Computed values

| compound | system | method | remark | result |
|---|---|---|---|---|
| aqueous cleavage of the Ge-O bond of GeF3-OSiH3 (a cluster model of SiGe's oxide) by H2O2 (keeping its O-O bond) | 3 further explicit waters, etchant at 1 mol/L, associative path | ωB97M-V/SMD//B3LYP-D4 | this method missed its lab check; no saddle was found, so a constrained structure stands in for it | electronic energy of the first transition state (Ge–O bond formation with hydrogen transfer) with respect to the isolated reactants -22.3 kJ mol⁻¹ |
| aqueous Ge-Si scission with OH⁻ as the etching species (Ge(SiH$_{3}$)F$_{2}$-SiH$_{3}$ cluster for SiGe) | 3 further explicit waters, etchant at 1 mol/L, associative path | ωB97M-V/SMD//B3LYP-D4 | this method missed its lab check; no saddle was found, so a constrained structure stands in for it | relative electronic energy of TS1 (Ge–O bond forming, separated reactants = 0) -34.8 kJ mol⁻¹ |
| the aqueous cleavage of the Si-Si bond of SiH2F-SiH3 (a cluster model of silicon) by HF2⁻ | 3 further explicit waters, etchant at 1 mol/L, associative path | ωB97M-V/SMD//B3LYP-D4 | this method missed its lab check; no saddle was found, so a constrained structure stands in for it | relative electronic energy of TS1 (Si–F bond forming, separated reactants = 0) -20.5 kJ mol⁻¹ |
| solution-phase oxidation by HO$_{2}$⁻ of the Ge–Si linkage in GeH(SiH$_{3}$)F–SiH$_{3}$ (a cluster mimicking SiGe, with water as solvent) | 3 further explicit waters, etchant at 1 mol/L, multistep oxidation | ωB97M-V/SMD//B3LYP-D4 | this method missed its lab check; no saddle was found, so a constrained structure stands in for it | relative electronic energy of TS1 (Ge–O bond forming, separated reactants = 0) -32.5 kJ mol⁻¹ |
| cleavage of the Ge-H bond in GeF$_{3}$-H by aqueous F⁻ | 3 further explicit waters, etchant at 1 mol/L, associative path | ωB97M-V/SMD//B3LYP-D4 | this method missed its lab check; no saddle was found, so a constrained structure stands in for it | electronic energy of the first transition state (Ge–O bond formation with hydrogen transfer) with respect to the isolated reactants -9.8 kJ mol⁻¹ |
| H$_{3}$O⁺-promoted hydrolysis of the Si–N bond of the Si3N4 model cluster Si(NHSiH$_{3}$)$_{2}$(NH$_{2}$)-NH$_{2}$ in water | 3 further explicit waters, etchant at 1 mol/L, associative path | ωB97M-V/SMD//B3LYP-D4 | this method missed its lab check; the vibrations don't confirm a saddle | relative electronic energy of TS1 (Si–O bond forming, separated reactants = 0) -72.6 kJ mol⁻¹ |
| the aqueous cleavage of the Si-F bond of Si(OSiH3)3-F (a cluster model of fluorinated SiO2) by OH⁻ | 3 further explicit waters, etchant at 1 mol/L, associative path | ωB97M-V/SMD//B3LYP-D4 | this method missed its lab check; no saddle was found, so a constrained structure stands in for it | relative electronic energy of TS1 (Si–O bond forming, separated reactants = 0) -26.6 kJ mol⁻¹ |
| aqueous Si-Ge scission with HF$_{2}$⁻ as the etching species (SiH(GeH$_{3}$)F-GeH$_{3}$ cluster for SiGe) | 3 further explicit waters, etchant at 1 mol/L, associative path | ωB97M-V/SMD//B3LYP-D4 | this method missed its lab check; no saddle was found, so a constrained structure stands in for it | relative electronic energy of TS1 (Si–F bond forming, separated reactants = 0) -22.4 kJ mol⁻¹; electronic energy of TS2 (Si-Ge bond cleavage) relative to the separated reactants -8.7 kJ mol⁻¹ |
| aqueous cleavage of the Sn-O bond of Sn(CH3)(OH)2-OSn(OH)2CH3 (a cluster model of a tin-oxo resist) by oxalic acid | 3 further explicit waters, etchant at 1 mol/L, a path on which the metal first binds the new group | ωB97M-V/SMD//B3LYP-D4 | this method missed its lab check; no saddle was found, so a constrained structure stands in for it; includes the metal's uptake of water; the metal may hold too few waters; forms with a further bridge, which can be much lower, were left out | relative electronic energy of TS1 (Sn–O bond forming, separated reactants = 0) -68.7 kJ mol⁻¹ |
| hydrolysis of the Ge–H bond in the germanium cluster model Ge(GeH$_{3}$)$_{2}$F–H in aqueous solution | 3 further explicit waters, in pure water, associative path | ωB97M-V/SMD//B3LYP-D4 | this method missed its lab check; no saddle was found, so a constrained structure stands in for it | relative electronic energy of TS1 (Ge–O bond forming, separated reactants = 0) -20.3 kJ mol⁻¹ |
| silicon nitride wet-etch step in which water, aided by HF, cleaves the Si-N bond of the model cluster SiF$_{3}$-NHSiH$_{3}$ in aqueous solution | 3 further explicit waters, etchant at 1 mol/L, associative path | ωB97M-V/SMD//B3LYP-D4 | this method missed its lab check; the vibrations don't confirm a saddle | relative electronic energy of TS1 (Si–O bond forming, separated reactants = 0) -23.5 kJ mol⁻¹ |
| H$_{3}$O⁺-mediated Si–N bond hydrolysis in Si(OH)$_{3}$–NHSi(CH$_{3}$)$_{3}$ (SiCN cluster model) in aqueous solution | 3 further explicit waters, etchant at 1 mol/L, associative path | ωB97M-V/SMD//B3LYP-D4 | this method missed its lab check; the vibrations don't confirm a saddle | relative electronic energy of TS1 (Si–O bond forming, separated reactants = 0) -56.3 kJ mol⁻¹ |